Computed values

[DD-PBE0 on HSE06 geometries] wurtzite GaN (space group P63mc), Mn on Ga's site next to interstitial H, charge +1, spin 2, about Cs symmetry, nucleus: Ga with 4 N at 1.92 to 1.99 Å, 2.78 Å from the atom with the most spin (remark: the isotropic part lacks core polarization): A_iso(⁶⁹Ga) = 13.0 MHz, axial hyperfine coupling constant b of ⁶⁹Ga (with A∥ = a + 2b) = 1.02 MHz
[PBEsol on HSE06 geometries] monoclinic Ga2O3, point defect Mo_Ga, charge 0, spin 3/2, on the Ga site with 6 O at a mean 2.00 Å, about Cs symmetry, nucleus: Ga with 4 O at 1.83 to 1.86 Å, 3.33 Å from the atom with the most spin (remark: the isotropic part lacks core polarization): A_iso(⁶⁹Ga) = 16.5 MHz, axial hyperfine coupling constant b of ⁶⁹Ga (with A∥ = a + 2b) = 0.74 MHz